| Crystal | Space group | Functional | Calculated band-gap energy [eV] |
|---|---|---|---|
| CdCaRb2F6 | Fm-3m, cubic | r2SCAN+D3(BJ) | 5.9 |